Calculated properties

Crystal & Space group & Case & Functional & Remark & Result & expt. \\
\hline
Al$_4$Ni$_3$Co & C2/m, no. 12 & - & r2SCAN meta-GGA & - & density of states within about 0.4 eV of the Fermi energy 0.366 states/eV per atom; spin polarization around the Fermi energy -12.44 %; largest single-site spin moment (m$_{max}$) 1.069 Bohr magnetons & - \\
GeBi4Te7 & P-3m1 & Mo substituting for Ge, 1 in 4 & r2SCAN+rVV10 & doubtful: the moment doesn't fit the electron count, so bands are partly filled on this k-mesh & total magnetization of the cell 3.781 Bohr magnetons; largest single-site spin moment (m$_{max}$) 2.676 Bohr magnetons & - \\
LiNaTe (0 1 0) surface & Pnma, no. 62 & 11.4 Å film & GAM & - & γ$_{surf}$ 0.32 J/m^2 & - \\
GeBi$_2$Se$_4$ & R$\bar{3}$m, no. 166 & titanium substitutional on bismuth (Ti$_{\mathrm{Bi}}$), 1 in 8 & LAK & - & total magnetization of the cell 1 Bohr magnetons; largest single-site spin moment (m$_{max}$) 0.901 Bohr magnetons & - \\
ReVW$_2$S$_8$ & Pmm2, no. 25 & neutral tungsten vacancy (Vac$_{\mathrm{W}}$) (site 2 of 2), 24-atom cell & r2SCAN+D3(BJ) & - & mean radial displacement of the defect's first coordination shell (positive outward) 0.006 Å; greatest distance moved by any host atom 0.091 Å & - \\
SnNb$_4$C$_2$S & P$\bar{6}$m2, no. 187 & neutral tin vacancy (V$_{\mathrm{Sn}}$), 32-atom cell & r2SCAN meta-GGA & - & density of states within about 0.4 eV of the Fermi energy 0.436 states/eV per atom & - \\
Ag3Au5Al6 & Amm2 & - & SevenNet-0 (machine-learned potential) & - & ΔH$_f$ -0.27 eV/atom & - \\
NiZr$_2$Si$_3$ & Fmmm, no. 69 & neutral zirconium vacancy (V$_{\mathrm{Zr}}$) (next to 2 Ni and 10 Si), 24-atom cell & BLYP & - & density of states within about 0.4 eV of the Fermi energy 0.389 states/eV per atom & - \\
Sc$_6$Sb$_2$P & P$\bar{6}$2m, no. 189 & indium substitutional on antimony (In$_{\mathrm{Sb}}$), 8.33% In & r2SCAN+D3(BJ)-ATM & - & density of states within about 0.4 eV of the Fermi energy 1.059 states/eV per atom & - \\
Sn$_2$In$_2$CuAgS$_8$ & Imm2, no. 44 & - & DFT (PBEsol) & - & unit-cell edge length a 7.485 Å; unit-cell edge length b 7.513 Å; cell parameter along the c axis 10.59 Å & - \\
PtRuTa$_2$ & C2/m, no. 12 & - & PET-OMat-S (machine-learned potential) & - & cell volume per atom 16.3 Å³/atom & - \\
TaGe$_2$ & P3$_2$12, no. 153 & neutral germanium vacancy (V$_{\mathrm{Ge}}$), 27-atom cell & r2SCAN meta-GGA & - & mean radial displacement of the defect's first coordination shell (positive outward) -0.049 Å; greatest distance moved by any host atom 0.234 Å & - \\
GaCu$_2$Ca$_2$ & C2/c, no. 15 & - & r2SCAN+D3(BJ) & - & cell volume per atom 19.9 Å³/atom & - \\
ZrSc$_5$Sb$_6$ (0 1 0) surface & C2/m, no. 12 & 18.4 Å film & PET-MAD-S 1.6 (machine-learned potential) & - & γ$_{surf}$ 1.08 J/m^2 & - \\
Pt$_3$Mn & P6$_3$/mmc, no. 194 & - & r2SCAN meta-GGA & - & density of states within about 0.4 eV of the Fermi energy 0.765 states/eV per atom; spin polarization around the Fermi energy 14.46 %; largest single-site spin moment (m$_{max}$) 4.051 Bohr magnetons & Pt3Mn (Pm-3m): ordered moment 3.72 μB (for Mn, Mn site, incompletely ordered alloy, polarized neutron diffraction) \\
HgP2 & P43212 & (001) surface, 4.9 Å film & DFT (PBEsol) & - & electron affinity 3.65 eV & - \\
PtPdTi$_{10}$ & C2/m, no. 12 & - & EAM (force field) & - & G$_{VRH}$ 30.80 GPa; Hill-averaged Young's modulus 85.61 GPa; highest phonon frequency at q = 0 for the cell used in the calculation 296.5 cm⁻¹; ν (Hill average) 0.390; longitudinal wave speed c$_L$ in a polycrystal 5.244 km s⁻¹; polycrystalline transverse sound velocity 2.230 km s⁻¹ & - \\
Sc$_2$AsPO$_6$ & R3m, no. 160 & - & r2SCAN meta-GGA & - & directionally averaged hole effective mass (harmonic mean) 4.733 m_e; G$_{VRH}$ 29.66 GPa; Hill-averaged Young's modulus 80.54 GPa; c$_{11}$ 187.7 GPa; c$_{12}$ 116.4 GPa; c$_{13}$ 62.81 GPa & - \\
AgZr$_2$S$_4$ & Fd$\bar{3}$m, no. 227 & nitrogen substitutional on sulfur (N$_{\mathrm{S}}$), 1 in 32 & DFT (PBEsol) & - & density of states within about 0.4 eV of the Fermi energy 0.360 states/eV per atom & - \\
Pt$_3$Fe$_2$Mo (1 1 0) surface & P4/mmm, no. 123 & 3.8 Å film & HSE06 hybrid DFT & doubtful & density of states within about 0.2 eV of the Fermi energy 0.311 states/eV per atom & - \\
Cu$_4$Ag$_2$Ni (11$\bar{2}$0) surface & R3m, no. 160 & 5.3 Å film & HSEsol & - & calculated VBM–CBM gap 0.00 eV & - \\
ordered Cd$_{0.25}$Hg$_{0.5}$Zn$_{0.25}$S & I$\bar{4}$2m, no. 121 & - & SevenNet-0 (machine-learned potential) & - & cell volume per atom 25.1 Å³/atom & - \\
WTi$_3$Si$_8$ & C222, no. 21 & neutral titanium vacancy (V$_{\mathrm{Ti}}$) (site 1 of 2), 24-atom cell, from the pure elements & SCAN & doubtful: it includes the strain energy of another functional's geometry & defect formation energy 3.50 eV & - \\
AuV$_6$ (10$\bar{1}$0) surface & R$\bar{3}$, no. 148 & 9.7 Å film & HSE06 hybrid DFT & - & density of states within about 0.2 eV of the Fermi energy 0.701 states/eV per atom & - \\
KHfO3 & C2/m & - & HISS & - & calculated maximum bandgap in the neighbourhood of the Fermi energy 6.499 eV; calculated E$_{gap}$ (HOMO-LUMO) 6.499 eV & - \\
Pt2PdNi4 & R3m & (11-20) surface, 5.3 Å film & r2SCAN+rVV10 & - & E$_{vac}$ − E$_F$ 4.79 eV & - \\
Cs$_6$OTe$_2$ & Fm$\bar{3}$m, no. 225 & arsenic substitutional on tellurium (As$_{\mathrm{Te}}$), 25% As & BEEF-vdW & - & total magnetization of the cell 1 Bohr magnetons & - \\
SnGeSi$_5$C & I$\bar{4}$, no. 82 & - & DFT (PBEsol) & - & cell volume per atom 18.5 Å³/atom & - \\
AlPd$_6$La$_2$ & - & (10$\bar{1}$0)-oriented film, about 10 Å thick (on the ordered crystal's own axes), with Ce for the outermost La & PBEsol+SOC & - & E$_{vac}$ − E$_F$ 3.58 eV & - \\
Ruddlesden-Popper SnBa$_2$O$_4$ & I4/mmm, no. 139 & gold substitutional on tin (Au$_{\mathrm{Sn}}$), 1 in 5 & TASK & - & total magnetization of the cell 1 Bohr magnetons; largest single-site spin moment (m$_{max}$) 0.403 Bohr magnetons & - \\
NiCo$_4$Ru & Amm2, no. 38 & - & r2SCAN meta-GGA & - & cell volume per atom 11.3 Å³/atom & - \\
AlNb$_4$GeC$_2$ (11$\bar{2}$0) surface & P$\bar{6}$m2, no. 187 & 7.9 Å film & HSE06 hybrid DFT & - & density of states within about 0.2 eV of the Fermi energy 0.443 states/eV per atom & - \\